Computed values

According to DFT-r2SCAN, Ca4IrSn8 (space group Pmm2) has a real dielectric function ε1(633 nm) of -12 and an imaginary dielectric function ε2(633 nm) of 15.

At the DFT-r2SCAN level, Sc4PS3 (space group Cmmm) shows a real dielectric function ε1(633 nm) of -1.8 and an imaginary dielectric function ε2(633 nm) of 2.1.